First-principles data

crystal; space group; system; theory; remark; work function [eV]; measured
rhombohedral Bi; R-3m, no. 166; (0001) face, 7.8 Å film; DFT-LDA; doubtful; 4.4; Bi (R-3m): work function = 4.4 eV (average of many determinations)
Co2B; -; (101) thin film, about 8 Å thick, with P for the outermost B; GGA-PBEsol; -; 4.9; -
CoCu3; Pm-3m; (111) surface, 8.2 Å film; GGA-PBE; -; 4.9; -
Al2NiRu; P4/mmm, no. 123; (110) face, 8.4 Å film; r²SCAN; -; 4.9; -